the reaction Al(CH3CH(CH2)CH3)(N(CH3)2)* → Al(N(CH3)2)* + CH3CH(CH2)CH3* on Al-terminated Al3Ta(110) by r2SCAN+rVV10//rev-vdW-DF2 (remark: the same calculation in rev-vdW-DF2 missed its lab check) => energy barrier for the surface reaction from the adsorbed initial state 1.14 eV
SiBrCl on Si-terminated TaSi$_{2}$(10$\bar{1}$2) by rev-vdW-DF2 => shortest bond from adsorbate Si to surface Si 2.40 Å, d$_{min}$(Si–Ta), adsorbate Si to surface Ta 2.56 Å, intra-adsorbate Cl–Si bond length 2.08 Å, intra-adsorbate Si–Br bond length 2.26 Å
amorphous InGaZnO4 of low density (4.75 g/cm³), Zn atom (bonded to 4 O; 3.02 Å from the defect) at interstitial H (charge -1; as a hydroxyl; nearest metals Ga at 2.3 Å, Zn at 2.5 Å, Ga at 2.7 Å, Ga at 2.8 Å and Zn at 3.0 Å) by HSE06 on r2SCAN geometries (remark: such values missed their lab check; a learned potential made the glass; it may ionize in a larger cell; metals trap two of the electrons, and in HSE06 such forms are almost never as stable as charge +1; includes a lasting rearrangement of the glass) => ⁶⁷Zn quadrupole coupling constant (C_Q) -29.6 MHz
beta-N$_{4}$Si$_{3}$ (space group P6$_{3}$/m), O-O pair (O$_{i}$–O$_{i}$), charge 0, on the N site with 3 Si at 1.73 to 1.74 Å, atom: O with 2 Si at 1.58 to 1.83 Å, part of the defect by DFT-r2SCAN => ground-state partial charge on oxygen from Bader analysis -1.60 e
BeO (space group P63mc), slip by 1/3[-12-10] on (10-10), between atomic planes 1.55 Å apart, under 2% compressive biaxial strain in the plane by HSE06 on r2SCAN geometries (remark: not checked against measurements) => unstable SFE with both in-plane and out-of-plane relaxation 2482 mJ/m²
dissociative ionization of gaseous RuF5 into RuF4 + F⁺ + 2 e⁻ by electron impact by CCSD(T)//ωB97X-D3(BJ) (remark: not checked against measurements; some of this molecule's thresholds have a large triples correction) => thermochemical threshold E$_{th}$(0 K) 19.80 eV
4H-CSi (space group P6$_{3}$mc), Co at the C position, 4H phase, k site of the C sublattice, net charge -1, off-center relaxation of Co to a vacancy–interstitial-type geometry, N$_{def}$ = 1 x 10^20 cm^-3, no phonon scattering by free electrons or holes by r2SCAN + T-matrix and Boltzmann transport (remark: this method missed its lab check on dopants that give free carriers; the defect's scattering is probably a little low) => avg. phonon-defect relaxation rate 1/τ$_{def}$ (f = 2 THz) 0.96 ns⁻¹, avg. phonon-defect relaxation rate 1/τ$_{def}$ (f = 3 THz) 6.9 ns⁻¹, avg. phonon-defect relaxation rate 1/τ$_{def}$ (f = 4 THz) 41 ns⁻¹, avg. phonon-defect relaxation rate 1/τ$_{def}$ (f = 6 THz) 300 ns⁻¹, avg. phonon-defect relaxation rate 1/τ$_{def}$ (f = 8 THz) 170 ns⁻¹, avg. phonon-defect relaxation rate 1/τ$_{def}$ (f = 12 THz) 180 ns⁻¹
clean silver (111) surface, ordered monolayer of the thiol C12H26S (R-SH → RS* + ½ H2, R = dodecyl), 2-molecule cell, 5.56 molecules/nm² by rev-vdW-DF2 (remark: this kind of calculation missed its lab check; without the metal adatoms that real thiolates bind; such tilts were far too large) => mean polar angle of the tail axes w.r.t. the surface normal 16.5 degrees
CHCC on Mo(110) by rev-vdW-DF2 (remark: this method missed its lab check) => energy of formation from CH$_{4}$(g) and H$_{2}$(g) 2.62 eV
Ru(0001) with one fcc-bound H atom per top-layer Ru atom, C atom (bonded to 2 C, and to 2 Ru of the surface) of intact adsorbed 3-hexyne, adsorbed at an areal density of 0.99/nm² by RPBE ΔSCF on r2SCAN+rVV10 geometries (remark: not checked against measurements; at best metastable, as a reacted form is lower; a bond of the surface opens) => core-level C 1s binding-energy shift (relative to C bonded to 2 C in gaseous hexyne, after adding the adsorbate-free surface's work function) -1.08 eV
chlorine-passivated Si(100)-2×1 surface with a single Cl on every dimer atom, C atom (in C2HF3O2; bonded to 3 F and C) of reacted CF3COOH (inserted into a surface Si-Si bond), adsorbed at an areal density of 0.85/nm² by r2SCAN ΔSCF on r2SCAN+rVV10 geometries (remark: not checked against measurements; other products may be lower; less sure, as electrons probably drifted into a level that the hole pulls down) => C 1s binding energy shift relative to C bonded to 3 F and C in gas-phase CF$_{3}$COOH -1.73 eV, C 1s BE shift due to final-state effects (ref. C bound to 3 F and C in CF$_{3}$COOH vapour) -1.88 eV
reaction Ti(NH3)Cp2* → TiCp2* + NH3* on N/Ti-terminated TiN(100) by optB88-vdW//rev-vdW-DF2 (remark: the same calculation in rev-vdW-DF2 missed its lab check; the barrier may be far too high, as the path may not begin at the reactant's lowest pose) => energy barrier for the surface reaction from the adsorbed initial state 0.82 eV